Within r2SCAN meta-GGA, Zr32C31 (space group Pm-3m, no. 221) is found to have a magnetization M of 0.0 Bohr magnetons per atom. Sn2Zn2SbP3 (space group C2, no. 5) was studied in r²SCAN+rVV10, where its magnetization M equals 0.0 Bohr magnetons per atom.